First-principles data

Ir6TiHf3 (Amm2) / SG4 / density of states within about 0.2 eV of the Fermi energy 0.818 states/eV per atom
NbIrCo2 (Amm2) / DFT (LDA) / density of states within about 0.2 eV of the Fermi energy 0.828 states/eV per atom
PuTe (Pm-3m) / DFT-PBEsol / density of states within about 0.2 eV of the Fermi energy 2.257 states/eV per atom / mean Fermi velocity ⟨vF⟩ 0.919 10⁵ m/s / electron spin polarization in an energy window around EF 93.17 % / Hill-averaged shear modulus GH 40.51 GPa / E_Hill 102.0 GPa / elastic modulus C11 120.9 GPa
IrMn3 (P6_3/mmc), at 2 GPa / DFT (LDA) / density of states within about 0.2 eV of the Fermi energy 1.075 states/eV per atom
MnFe4Al3 (P4/mmm), +1% uniaxial strain along [001] / DFT-HSE06 / density of states within about 0.2 eV of the Fermi energy 0.274 states/eV per atom / electron spin polarization in an energy window around EF -27.41 % / maximum spin magnetic moment on a single atom 4.085 μB / elastic strain energy 42.63 meV/atom / uniaxial stress σ (positive in tension) 11.46 GPa
Ge5Si4C (Imm2), at 2.5 GPa / DFT-PBEsol / density of states within about 0.2 eV of the Fermi energy 0.088 states/eV per atom
ReMoTiSe6 (Cm) / SCAN / density of states within about 0.2 eV of the Fermi energy 0.227 states/eV per atom
Au8Mo (I4/mmm) / DFT-PBEsol / density of states within about 0.2 eV of the Fermi energy 0.694 states/eV per atom
SnCu2Pd2 (C2/m), +3% biaxial strain in the (001) plane / LAK / density of states within about 0.2 eV of the Fermi energy 0.364 states/eV per atom
Pb4HgSe4Te (I4mm) / DFT-HSE06 / density of states within about 0.2 eV of the Fermi energy 0.024 states/eV per atom
Y3SiN (Cmcm) / DFT-r2SCAN / density of states within about 0.2 eV of the Fermi energy 0.814 states/eV per atom
NbHfZnC (P2/m) / DFT-r2SCAN / density of states within about 0.2 eV of the Fermi energy 0.493 states/eV per atom / Hill-averaged shear modulus GH 61.44 GPa / E_Hill 161.8 GPa / ν_VRH 0.317 / longitudinal wave velocity of the polycrystalline aggregate 4.904 km s⁻¹ / aggregate shear-wave velocity VS 2.540 km s⁻¹